Calculated properties

KNaGe₂H₆ (Pm)
functional: LDA
remark: doubtful: the cell and its end members may not have kept one structure
energy of mixing ΔE_mix (reference states: KGeH₃ and NaGeH₃, both in space group P21/m): 8.801 meV atom⁻¹